DFT results

| Formula | Symmetry | Case | Functional | Result |
|---|---|---|---|---|
| La3Ni7Pd2 | No. 12 | Au on the Pd site (Au_{Pd}), 1 out of 6 | DFT-r2SCAN | substitution energy 0.1 eV |
| Sc3Pt2In | P4/mmm | (101) surface, 12.6 Å film | DFT-PBEsol | density of states within about 0.2 eV of the Fermi level 0.665 states/eV per atom |